First-principles data

Formula & System & Theory & Remark & Nuclear quadrupole coupling constant C_Q of ¹⁷O [MHz] \\
\hline
amorphous indium-gallium oxide (1:5 In:Ga) & O atom (bonded to 1 In and 2 Ga; to 3 Ga without the defect; 2.06 Å from the defect) at an O vacancy holding one H (charge +1; as H on metal; the missing O was bonded to 1 In and 2 Ga; nearest metals Ga at 1.7 Å, In at 2.2 Å, Ga at 2.8 Å, Ga at 3.0 Å and Ga at 3.3 Å) & HSE06 on r2SCAN geometries & such values missed their lab check; a learned potential made the glass; includes a lasting rearrangement of the glass & 5.84 \\
amorphous oxide with a metal composition of In:Ga:Zn = 5:1:6 & O atom (bonded to 1 In and 3 Zn at 1.95 to 2.35 Å), defect-free quenched configuration #7 & HSE06 on r2SCAN geometries & such values missed their lab check; a learned potential made the glass & 3.99 \\
amorphous indium-zinc oxide (1:2 In:Zn) & O atom (bonded to 2 In and 2 Zn; 3.39 Å from the defect) at interstitial H (charge +1; as a hydroxyl; nearest metals Zn at 2.4 Å, Zn at 2.5 Å, Zn at 2.5 Å, In at 2.6 Å and Zn at 2.6 Å) & LAK on r2SCAN geometries & such values missed their lab check; a learned potential made the glass & 2.06 \\
amorphous indium-zinc oxide (5:1 In:Zn) & O atom (bonded to 4 In; 3.03 Å from the defect) at an O vacancy (charge 0; the missing O was bonded to 2 In and 1 Zn; nearest metals Zn at 1.7 Å, In at 2.1 Å, In at 2.5 Å, Zn at 2.7 Å and In at 3.0 Å) & LAK on r2SCAN geometries & such values missed their lab check; a learned potential made the glass; it may ionize in a larger cell & 2.71 \\